First-principles data

Within ωB97M-V//ωB97X-D3(BJ), the gas-phase dissociation SiH2(py) → SiH(py) + H (py: pyridine) (remark: not checked against measurements) is found to have a ΔE_diss(0 K) of 3.05 eV.
Within CCSD(T)//ωB97X-D3(BJ), bond scission in a free AsH2(SH) molecule to form AsH2 and SH (remark: not checked against measurements) is found to have a ΔE_diss(0 K) of 2.51 eV.
the gas-phase dissociation RhH(chd) → Rh(chd) + H (chd: 1,3-cyclohexadiene) was studied in ωB97M-V//ωB97X-D3(BJ) (remark: not checked against measurements), where its ΔE_diss(0 K) equals 2.95 eV.
Within CCSD(T)//ωB97X-D3(BJ), the reaction SnH3I(g) → SnH2I(g) + H(g) (remark: not checked against measurements) is found to have a ΔE_diss(0 K) of 3.10 eV.